Crystal & Symmetry & System & Functional & Result \\
\hline
4H-SiC & P63mc & vanadium (V, which isn't a vacancy) on Si's site next to interstitial F, 4H polytype, charge +1, spin 1/2, on the quasi-cubic site of Si, about C1 symmetry, nucleus: C with 4 Si at 1.96 to 1.98 Å and 1 V at 2.14 Å, 2.14 Å from the atom with the most spin & HSE06 & isotropic ¹³C hyperfine coupling a -5.52 MHz; axial ¹³C hyperfine coupling b (A∥ = a + 2b) 3.84 MHz; net spin on the atom (in its Voronoi cell) 0.033 electrons; net p spin on the atom (in its PAW sphere) 0.012 electrons \\
diamond (C) & - & substitutional silver impurity, charge 0, spin 3/2, about Td symmetry, nucleus: C with 4 C at 1.49 to 1.56 Å, 2.58 Å from the atom with the most spin, mean of 12 alike & DD-PBE0 on HSE06 geometries & isotropic ¹³C hyperfine coupling a -4.82 MHz; axial ¹³C hyperfine coupling b (A∥ = a + 2b) 0.58 MHz; net spin on the atom (in its Voronoi cell) 0.007 electrons \\